formula & space group & functional & result \\
\hline
Mg2Pt2Ga & C2/c & r2SCAN & ρ$_{calc}$ 9.67 g cm⁻³; energy above the lowest-energy combination of other phases 31 meV/atom; E$_{coh}$ per atom 4.32 eV per atom; DOS at E$_{F}$ 0.23 per eV per atom \\
CoMnO$_{3}$ & R$\bar{3}$, no. 148 & r2SCAN & ρ$_{calc}$ 5.68 g cm⁻³; energy above the lowest-energy combination of other phases -2 meV/atom; E$_{coh}$ per atom 5.03 eV per atom \\
Li2CdSnS4 & Pmn21 & r2SCAN & ρ$_{calc}$ 3.40 g cm⁻³; energy above the lowest-energy combination of other phases -10 meV/atom; E$_{coh}$ per atom 3.41 eV per atom \\
Sc$_{3}$VO$_{6}$ & Ia$\bar{3}$, no. 206 & r2SCAN+U & ρ$_{calc}$ 4.06 g cm⁻³; energy above the lowest-energy combination of other phases 14 meV/atom \\